crystal	symmetry	theory	phonon energy at which the cumulative resistivity at 77 K reaches 50% of its total [meV]
tetragonal Zr3Si2	P4/mbm, tetragonal	DFT-r2SCAN	19
ZrAuGa	P-6m2	PBEsol + spin-orbit coupling	12